Calculated properties

gas-phase dissociative electron attachment e⁻ + (SiMeCl2)2 → CH3SiCl2SiCl2CH2 + H⁻, parent molecule: 1,1,2,2-tetrachloro-1,2-dimethyldisilane; r2SCAN-D4//ωB97X-D3(BJ) (remark: not checked against measurements); thermodynamic threshold (T = 0 K) 3.46 eV